hydrogenated amorphous silicon carbonitride (SiCN:H) with 39% H (modelled as Si36N22C28H54), reaction Si-CH3 + H2 → Si-H + CH4 of one molecule with one Si-CH3 bond, at one 1.88 Å bond picked as typical, with the attacked Si bonded to 4 C, and the leaving C to 3 H and 1 Si at angles of 107°, 113° and 115° to the bond
functional: r2SCAN on r2SCAN+rVV10 geometries
remark: barely checked against measurements; the glass is a bond-switching model; other bonds change too; probably about 0.2 eV too low, to judge by coupled cluster on molecules
saddle-point energy (isolated molecule + pristine glass taken as zero): 3.02 eV
barrier height from the molecule's lowest-energy configuration adjacent to the bond: 3.05 eV

non-crystalline In–Ga–Zn oxide with [In]:[Ga]:[Zn] = 10:1:1, O atom (neighbours Ga at 1.92 Å (which has 5 O), In at 2.12 Å (5 O), In at 2.22 Å (5 O), In at 2.43 Å (6 O)), undefected host, quenched structure no. 2, broadening width 1 eV, energies corrected to reproduce the experimental peak in ZnO
functional: r2SCAN with half a core hole
remark: such values missed their lab check; a learned potential made the glass
E_onset (O K-edge, σ = 0.25 Mb): 531.85 eV
center of gravity of the O K-edge absorption from 528 to 548 eV: 538.36 eV
photon energy of the 1st of 2 absorption maxima at the oxygen K edge: 535.4 eV
energy of the 2nd of 2 peaks in the O K-edge XANES: 538.2 eV

bare platinum(111), reaction Ru(dmbd)(CO)3 → Ru(dmbd)(CO)2* + CO* (Ru(dmbd)(CO)3 = tricarbonyl(2,3-dimethylbutadiene)ruthenium), 10 Pa gas pressure, 1.07 nm² cell
functional: transition-state theory on r2SCAN+rVV10
remark: this method missed its lab check on sticking probabilities; its electronic state is in doubt
log10 of the backward rate constant (s⁻¹) at 250 °C: 0.7
log10 of the probability of reaction per gas-surface collision at 250 °C: 0.0

the gas-phase dissociation GeH2(PH3) → GeH(PH3) + H
functional: ωB97M-V//ωB97X-D3(BJ)
remark: not checked against measurements
BDE(0 K): 2.92 eV

non-crystalline In–Ga–Zn oxide with [In]:[Ga]:[Zn] = 3:1:2, O atom (bonded to 2 In, 1 Ga and 1 Zn; 3.14 Å from the defect) at an O vacancy holding one H (charge +1; as H on metal; the missing O was bonded to 2 In and 1 Ga; nearest metals In at 2.0 Å, In at 2.4 Å, Ga at 2.4 Å, Ga at 3.2 Å and Zn at 3.5 Å)
functional: r2SCAN
remark: not checked against measurements; a learned potential made the glass; without the cell's charged background, about 0.2 eV higher per unit of positive charge; with the core hole its sign may differ
initial-state O 1s core-level shift (CLS) from the mean O binding energy in the defect-free film: 0.65 eV
initial-state O 1s core-level binding energy shift relative to the same atom in the defect-free structure: 0.14 eV

amorphous In-Zn oxide (In:Zn = 5:1), O atom (bonded to 4 In at 2.19 to 2.27 Å), defect-free, quenched sample 1
functional: r2SCAN with semicore states
remark: such values missed their lab check; a learned potential made the glass
nuclear quadrupole coupling constant C_Q of ¹⁷O: 1.24 MHz

non-crystalline InGaZnO4, O atom (neighbours Zn at 1.94 Å (which has 4 O), In at 2.07 Å (6 O), In at 2.18 Å (6 O), In at 2.34 Å (6 O); 3.59 Å from the defect) at an O vacancy (charge +2; the missing O was bonded to 2 Ga and 1 Zn; nearest metals Zn at 1.9 Å, Ga at 2.1 Å, Ga at 2.7 Å, In at 3.6 Å and Ga at 3.8 Å)
functional: r2SCAN ΔSCF
remark: not checked against measurements; a learned potential made the glass; includes a lasting rearrangement of the glass; without the cell's charged background, about 0.2 eV higher per unit of positive charge
oxygen 1s core-level binding energy minus its mean value in the film without defects: -0.61 eV

Ta(NtBu)(NEt2)3 adsorbed on fluorinated wurtzite ZnO(10-10), with 11.9 F per nm², 0.50 intact molecules per nm²
functional: r2SCAN+rVV10
remark: the surface is metastable, as it has a lower form; a bond of the surface opens
net charge of the adsorbed species by Bader partitioning: 0.46 e
adsorption-induced vacuum level shift: -1.48 eV

gas-phase silylation Pt(CH3)3Cp + Si2H6 → Pt(SiH3)(CH3)2Cp + SiH3CH3
functional: ωB97M-V//ωB97X-D3(BJ)
remark: not checked against measurements
enthalpy of reaction at 298 K: -127.0 kJ/mol
Gibbs free energy of reaction at 100 °C and 1 bar: -123.3 kJ/mol
Gibbs free energy of reaction at 200 °C and 1 bar: -122.0 kJ/mol
Gibbs free energy of reaction at 300 °C and 1 bar: -120.6 kJ/mol
Gibbs free energy of reaction at 400 °C and 1 bar: -119.1 kJ/mol

beta-Si3N4 in P63/m, Al on Si's site next to interstitial O, charge -1, atom: O with 1 N at 1.51 Å and 1 Al at 1.88 Å, part of the defect
functional: r2SCAN
ground-state partial charge on oxygen from Bader analysis: -0.87 e

Si-doped polar orthorhombic HfO2 (Pca2₁) with Si on 6.25% of cation sites, (001) thin film under -1% biaxial strain, one quasirandom Hf30Si2O64 supercell
functional: PBEsol
remark: not checked against measurements
a-axis lattice parameter: 5.212 Å
b-axis lattice parameter: 4.938 Å
lattice parameter c: 5.045 Å

wurtzite gallium nitride in P6_3mc, no. 186, complex of a Mg dopant on a Ga site and F at an interstitial site, energetically preferred configuration in each charge state
functional: HSE06
remark: not checked against measurements
lowest principal value of the force dipole tensor at defect charge q = -1, Fermi level at the top of the valence band (positive when it dilates the crystal): 12.1 eV
intermediate principal value of the elastic dipole tensor (positive = expansive) for charge state -1, Fermi level at the VBM: 14.5 eV
most positive principal value of the elastic dipole tensor for charge state -1, Fermi level pinned at the VBM (positive for an expansive defect): 19.4 eV

cobalt (0001) surface with adsorbed SiH, A = 0.85 nm²
functional: RPBE//rev-vdW-DF2
remark: not checked against measurements; lies above a mixture of thinner and denser layers in rev-vdW-DF2
adsorbate formation energy averaged over the layer, 4.7 nm⁻², with chemical potentials set by SiH4(g) and H2(g): -0.70 eV
adsorbate formation energy averaged over the layer, 7.1 nm⁻², with chemical potentials set by SiH4(g) and H2(g): -0.71 eV
adsorbate formation energy averaged over the layer, 10.6 nm⁻², with chemical potentials set by SiH4(g) and H2(g): -0.63 eV
adsorbate formation energy averaged over the layer, 16.5 nm⁻², with chemical potentials set by SiH4(g) and H2(g): -0.06 eV

bare Cu(111), Si atom (in C3H7Cl2Si; bonded to C and 2 Cl, and to 2 Cu of the surface) of reacted Si(nPr)Cl3 (split into C3H7Cl2Si (on Cu) and Cl (on Cu)), coverage 1.14 per nm²
functional: RPBE ΔSCF on r2SCAN+rVV10 geometries
remark: its lab check passed, but had no case like this; other products may be lower
silicon 2p3/2 electron binding energy below the Fermi level after calibration against a single experimental peak: 100.87 eV

half-Heusler MgCuSb, r2SCAN lattice parameters and atomic positions
functional: r2SCAN + Boltzmann transport with a constant relaxation time
remark: this method missed its lab check on Hall coefficients for a constant mean free path
low-field Hall coefficient R_0 at T = 295 K: 12.4 ×10⁻¹⁰ m³/C

gas-phase reaction HfI4 + Si(OH)2(OSiH3)2 → Hf(OSi(OH)(OSiH3)2)I3 + HI, second reactant: a molecular model of a geminal silanol; surface modeled: silica
functional: transition-state theory with Eckart tunneling on ωB97M-V//ωB97X-D3(BJ)
remark: not checked against measurements; another of the model's groups binds in the highest saddle, which may lie too low; overstated, as the saddle lies below the reactants
log10 per-collision reaction probability (HPL, 100 °C): -4.7
log10 per-collision reaction probability (HPL, 200 °C): -5.4
log10 per-collision reaction probability (HPL, 300 °C): -5.7
log10 per-collision reaction probability (HPL, 400 °C): -6.0

an adlayer of (CH3)3CN on Mo(321), 1.11 nm² cell
functional: rev-vdW-DF2
remark: not checked against measurements
adlayer energy of formation normalized per adsorbate, 0.9 adsorbates per nm², reference gases CH4, NH3 and H2: 0.81 eV
adlayer energy of formation normalized per adsorbate, 1.8 adsorbates per nm², reference gases CH4, NH3 and H2: 0.80 eV
adlayer energy of formation normalized per adsorbate, 2.7 adsorbates per nm², reference gases CH4, NH3 and H2: 0.85 eV
adlayer energy of formation normalized per adsorbate, 3.6 adsorbates per nm², reference gases CH4, NH3 and H2: 0.96 eV
adlayer energy of formation normalized per adsorbate, 4.5 adsorbates per nm², reference gases CH4, NH3 and H2: 1.53 eV

gas-phase dissociation SiCl(NMe2)⁺ → Si(NMe2)⁺ + Cl
functional: ωB97M-V//ωB97X-D3(BJ)
remark: not checked against measurements
0 K dissociation energy: 2.20 eV

otherwise H-terminated 4H-SiC(0001), reaction CH3* → CH3(g) (desorption of a radical) at a surface Si atom, Si-H at a neighbouring site, 0.98 nm² periodic surface cell
functional: r2SCAN+rVV10
length of the Si-C bond before it breaks: 1.87 Å

coincidence interface of tetragonal WSi2(110) with Ti-terminated TiN(111), near-coincidence 4:9 cell, rotated through 0.2°, TiN layer under 1.2% and 0.4% in-plane strain
functional: r2SCAN+rVV10
remark: not checked against measurements; an idealized interface
cleavage energy within the WSi2, with the interfacial WSi2 layer remaining attached: 4.88 J/m²

elementary step CH3N(CH)CH3* + * → CH3N(C)CH3* + H* on W(110)
functional: r2SCAN+rVV10//rev-vdW-DF2
remark: the same calculation in rev-vdW-DF2 missed its lab check
activation energy (E_a) relative to the adsorbed reactant state: 0.40 eV

bare Si(100), with buckled dimers (p(2×2)), reaction N2H4 → NHNH2* + H* (dissociative adsorption), simulation cell of area 1.18 nm²
functional: HSE06-D3(BJ)//r2SCAN+rVV10
remark: its k-points omit Γ, so the gap may be too wide
calculated thin-slab band gap including surface states before the reaction: 0.80 eV
vacuum-referenced highest occupied level of the unreacted slab: -5.51 eV
slab ε_LUMO referenced to the vacuum level (before reaction): -4.71 eV
calculated thin-slab E_g at the TS including surface states: 0.80 eV
calculated band gap of the thin slab with adsorbed products (surface states included): 0.71 eV

H-covered 4H-SiC(0001), neutral O atom on C's site, 0.98 nm² cell
functional: HSE06-D3(BJ)//r2SCAN+rVV10
remark: r2SCAN+rVV10 missed its lab check; includes a rearrangement of the surface
segregation energy from the sixth atomic layer to the second atomic layer (negative if favourable): -0.86 eV
segregation energy from the sixth atomic layer to the fourth atomic layer (negative if favourable): -0.13 eV

gaseous Y, name: yttrium atom
functional: ωB97M-V//ωB97X-D3(BJ)
remark: not checked against measurements; an atom's spin-orbit lowering may be too small; a ground state's spin is unsure; spin-contaminated
adiabatic IE: 6.17 eV

Al–K pair (neutral atoms, isolated), most stable electronic state found within the spin-unrestricted approach
functional: scalar-relativistic r2SCAN
remark: spin-contaminated, so the true ground state's may differ
2M_S at R = 0.5 Å: 0.00
2M_S at R = 0.6 Å: 0.00
2M_S at R = 0.7 Å: 0.00
2M_S at R = 0.8 Å: 0.00

OH-terminated amorphous Ta2O5 (4.7 OH nm⁻²), tricarbonyl(2,3-dimethylbutadiene)ruthenium adsorbed, supercell area of 1.27 nm²
functional: r2SCAN+rVV10
remark: one patch of a glass that a learned potential made; the slab has a lower form
change in surface dipole moment per simulation cell upon adsorption (positive when its positive end faces outward): -0.33 e Å
ZPE correction to the adsorption energy: 0.03 eV
ΔS_ads^harm at 250 °C, 1 bar: -198 J/(mol K)

S–Cl pair (neutral atoms, isolated), lowest-energy state found, with respect to the isolated atoms
functional: scalar-relativistic Hartree-Fock
remark: not checked against measurements
interaction energy at a separation of 0.15 Å: 9757.4 eV
interaction energy at a separation of 0.2 Å: 5615.2 eV
interaction energy at a separation of 0.25 Å: 3540.9 eV
interaction energy at a separation of 0.3 Å: 2421.8 eV
interaction energy at a separation of 0.35 Å: 1761.5 eV
interaction energy at a separation of 0.4 Å: 1254.2 eV

unpassivated germanium (100) in the p(2×2) tilted-dimer structure, C atom (in C9H24HfN3; bonded to 3 H and C; C-C 1.52 Å) of the adsorbed product of the step Hf(NEtMe)4 → Hf(NEtMe)3* + NEtMe*, adsorbate coverage of 0.78 per nm²
functional: r2SCAN on r2SCAN+rVV10 geometries
remark: the product may have lower forms
initial-state Bader charge of C (no core hole): 0.03 e
Bader charge on C in the core-hole state, including the charge of the hole: -1.12 e
screening electrons gained by the adsorbate with the core hole (Bader count, which overstates charge transfer): 0.34

Al(N(CH3)2)2(Me-amd) adsorbed on Al-terminated RuAl(100), Me-amd: N,N'-dimethylacetamidinate
functional: RPBE//rev-vdW-DF2
remark: the same calculation in rev-vdW-DF2 missed its lab check
binding energy to the surface (negative if bound): -0.66 eV
formation energy ΔE_f with respect to solid aluminum and gaseous CH4, NH3 and H2: 8.07 eV

bare ruthenium(0001), reaction HfCp(NMe2)3 → Hf(C5H5)(NMe2)2* + NMe2* (HfCp(NMe2)3 = (cyclopentadienyl)tris(dimethylamido)hafnium) at a full inhibitor layer of CF3COOH (bound by CF3COOH → C2O2F3* + ½ H2; 6.3 per nm²), 10 Pa gas pressure, 1.57 nm² cell
functional: transition-state theory on r2SCAN+rVV10
remark: not checked against measurements; a surface atom is drawn up, over an unknown barrier; from a constrained structure, not a true saddle; its electronic state is in doubt; the adsorbed precursor is ionized, so this holds only at about one per cell; the top may be a constrained point on the way into the layer; with estimated vibrations
log10 of the attempt frequency for reaction from the adsorbed state in s⁻¹ at 250 °C: 8.4
log10[k(250 °C)/s⁻¹] for the adsorbed precursor state reacting: -52.7

surface-bound SiH2F2 on PtSi (011) in the b < a < c axis setting, Si-terminated
functional: rev-vdW-DF2
remark: this method missed its lab check on binding energies
harmonic Gibbs free energy of adsorption at 10 Pa and 200 °C: 0.85 eV
harmonic Gibbs free energy of adsorption at 10 Pa and 300 °C: 1.06 eV
harmonic Gibbs free energy of adsorption at 10 Pa and 400 °C: 1.27 eV

aniline adsorbed on a free sheet of graphene, 0.77 intact molecules per nm²
functional: rev-vdW-DF2//r2SCAN+rVV10
ΔE_ads (negative means binding): -0.52 eV